Simulation summary

With r²SCAN, we obtain for a Ga atom (bonded to 5 O; 3.23 Å from the defect) at an O vacancy holding one H (charge -1; as H on metal; the missing O was bonded to 1 In and 2 Ga; nearest metals Ga at 1.7 Å, Ga at 1.9 Å, In at 2.2 Å, In at 3.2 Å and Ga at 3.5 Å) in amorphous In-Ga-O with In:Ga = 1:2 (remark: such values missed their lab check; a learned potential made the glass; the structure isn't a minimum in HSE06; metals trap two of the electrons, and in HSE06 such forms are almost never as stable as charge +1) a quadrupole coupling C_Q of ⁷¹Ga of 12.0 MHz and a field-gradient asymmetry η of 0.61.

With PBEsol ΔSCF on r2SCAN geometries, we obtain for Al on La's site next to Sr on La's site in hexagonal La2O3 (P-3m1) (charge -1, atom: Sr with 7 O at 2.40 to 2.83 Å, part of the defect) (remark: such values missed their lab check, which had only other elements) a core-level Sr 3d binding-energy shift (relative to Sr on La's site at charge -1) of 0.04 eV.